First-principles data

With WC, we obtain for a neutral lithium interstitial defect in ordered Si0.5Ge0.5 [Cm] (in-plane biaxial strain of -2%, (11-20) orientation (pseudocubic {110}), 32-atom simulation cell) a calculated gap between filled and empty levels of 0.000 eV. With DFT-r2SCAN, we obtain for a neutral indium antisite on the aluminum site (site 1 of 2) in InAlAsBi [Pm] (cell size N_atoms = 32) a calculated gap between filled and empty levels of 0.000 eV.